Computed values

## Sc2Pt4AlSi3 (P-4m2, tetragonal), In replacing Si (In(Si)) (8-fold site), 1 in 12
MS1 results
DOS within ~0.4 eV of EF: 0.529 states/eV per atom

## Hf6RuGa2 (P-62m), Pb substituting for Ga, 1 in 6
optB88-vdW results
DOS within ~0.4 eV of EF: 0.947 states/eV per atom

## HfW3C4 (P-1, triclinic)
DFT-r2SCAN results
DOS within ~0.4 eV of EF: 0.338 states/eV per atom

## A15 Nb3Sn (Pm-3n), Bi substituting for Sn, 1 in 8
DFT-r2SCAN results
DOS within ~0.4 eV of EF: 1.065 states/eV per atom

## Mg2Cu3P (P6_3/mmc, hexagonal), Au replacing Mg (Au(Mg)), 1 in 12
DFT-r2SCAN results
DOS within ~0.4 eV of EF: 0.200 states/eV per atom

## Ta2Co3Al3 (P-4m2, tetragonal), Ga replacing Co (Ga(Co)) (next to 4 Al, 4 Co and 4 Ta), 1 in 12
DFT-r2SCAN results
DOS within ~0.4 eV of EF: 0.605 states/eV per atom
spin polarization near the Fermi level: -24.38 %
total spin magnetic moment of the cell: 18.69 Bohr magnetons
highest spin magnetic moment among all atomic sites: 1.630 Bohr magnetons

## NiAu2Zn (P4/mmm, tetragonal), neutral Ni-on-Au antisite (Ni(Au)), 32-atom cell
DFT-PBEsol results
DOS within ~0.4 eV of EF: 0.526 states/eV per atom

## WFeCo2 (P4/mmm, tetragonal), Mn replacing Fe (Mn(Fe)), 1 in 8
DFT-PBEsol results
DOS within ~0.4 eV of EF: 0.970 states/eV per atom
spin polarization near the Fermi level: -3.67 %
total spin magnetic moment of the cell: 1.821 Bohr magnetons
highest spin magnetic moment among all atomic sites: 1.135 Bohr magnetons

## Pd3Bi3Sb (R-3, rhombohedral), As replacing Bi (As(Bi)), 1 in 12
vdW-DF-C09 results
DOS within ~0.4 eV of EF: 0.468 states/eV per atom

## Y2Hf4C3N3 (P2/m, monoclinic)
DFT-r2SCAN results
DOS within ~0.4 eV of EF: 0.149 states/eV per atom

## Zr9Mo4O3 (P6_3/mmc, hexagonal), S replacing O (S(O)), 1 in 6
DFT-PBEsol results
DOS within ~0.4 eV of EF: 0.706 states/eV per atom

## Pt5Au4 (I4/mmm), neutral Pt-on-Au antisite, 27-atom cell
DFT-HSE06 results
remark: doubtful
DOS within ~0.4 eV of EF: 0.664 states/eV per atom

## Ca2IrPd3Sn4 (P-4m2), Sc substituting for Ca, 1 in 8
DFT-HSE06 results
DOS within ~0.4 eV of EF: 0.373 states/eV per atom

## NbVAu10 (C2/m, monoclinic)
PBEsol+SOC results
remark: not the ground state; doubtful: the run may have ended in a false, metastable or unconverged electronic or spin state
DOS within ~0.4 eV of EF: 0.799 states/eV per atom

## Cu3BiSe4 (I-42m), W substituting for Bi, 1 in 4
DFT-PBEsol results
DOS within ~0.4 eV of EF: 0.498 states/eV per atom

## La2Ir4ZnGe3 (P-4m2, tetragonal), neutral interstitial H atom (H(i)), 30-atom cell
vdW-DF-C09 results
DOS within ~0.4 eV of EF: 0.524 states/eV per atom